Computed values

fluorinated anatase TiO2(001) carrying 4.7 atop F per square nanometre, etch step *TiF + HF(g) → *TiF-F + H (on 1 O) (HF splitting its H-F bond), in-plane supercell area: 1.28 nm2; r2SCAN+rVV10 (remark: the saddle covers only a later part of the step); Ti-F distance at the transition state (a bond that the reaction forms): 2.09 Å; F-H distance at the transition state (a bond that the reaction breaks): 1.06 Å; lower bound on the transition state's imaginary frequency: 335 cm-1